Al3PO7 (space group R3m, rhombohedral), neutral Vac_O center (4-fold site), supercell size: 33 atoms, reference: pure elements by PBEsol+D3 (remark: doubtful: it includes the strain energy of another functional's geometry) => ΔEf 5.37 eV
Al2AsBi (space group I-42d), neutral As interstitial, 32-atom cell, from the pure elements by PET-OMat-S (machine-learned potential) => ΔEf 2.02 eV
Ti3AgS6 (space group P-31c), neutral Ag-on-Ti antisite (site 1 of 2), 40-atom cell, from the pure elements by PBEsol => ΔEf 5.42 eV
W2MoSe2Te4 (space group P3m1, trigonal), neutral Vac_W center (next to 6 Te), supercell size: 36 atoms, reference: pure elements by BEEF-vdW (remark: doubtful: it includes the strain energy of another functional's geometry) => ΔEf 2.05 eV
TiGeO4 (space group I4_1md, tetragonal), neutral Vac_Ge center, supercell size: 48 atoms, reference: pure elements by BLYP (remark: doubtful: it includes the strain energy of another functional's geometry) => ΔEf 9.52 eV
ordered AlAs0.4Sb0.6 (space group Cm, monoclinic), neutral Vac_Al center (site 5 of 5), supercell size: 70 atoms, reference: pure elements by BLYP (remark: doubtful: it includes the strain energy of another functional's geometry) => ΔEf 2.73 eV
MnFeGa12 (space group Amm2, orthorhombic), neutral Vac_Ga center (next to 2 Fe and 9 Ga), supercell size: 28 atoms, reference: pure elements by PBEsol => ΔEf 0.56 eV
NiCu15 (space group P-6m2, hexagonal), neutral Vac_Cu center (site 1 of 5), 48-atom supercell, Cu-rich conditions by r²SCAN => ΔEf 1.15 eV
TaRu5 (space group C2/c, monoclinic), neutral Vac_Ta center, 36-atom supercell, Ru-rich conditions by r²SCAN => ΔEf 3.00 eV
SrMnAsO6 (space group P312, trigonal), neutral Vac_O center, supercell size: 27 atoms, reference: pure elements by r²SCAN (remark: doubtful) => ΔEf -0.31 eV
V6WGe (space group Amm2, orthorhombic), neutral Ge_V center (site 1 of 4), supercell size: 32 atoms, reference: pure elements by PBEsol => ΔEf -1.02 eV
ZrCo3Si2 (space group P6/mmm), neutral Co-on-Zr antisite, 36-atom cell, from the pure elements by PBEsol => ΔEf 3.69 eV
HfZr3Se6Te2 (space group P3m1, trigonal), neutral Vac_Se center (site 2 of 6), supercell size: 36 atoms, reference: pure elements by optB88-vdW (remark: doubtful: it includes the strain energy of another functional's geometry) => ΔEf 3.93 eV
CsGdTe4 (space group P4/nbm), neutral Gd vacancy, 24-atom cell, from the pure elements by PBEsol (remark: doubtful) => ΔEf 5.19 eV
Sr2As (space group I4/mmm, tetragonal), neutral Vac_Sr center (9-fold site), 30-atom supercell, As-rich conditions by PBEsol => ΔEf 0.02 eV
Pd14AuBi (space group P4/mmm, tetragonal), neutral Au_Pd center (site 4 of 5), supercell size: 32 atoms, reference: pure elements by PET-OMat-S (machine-learned potential) => ΔEf -0.28 eV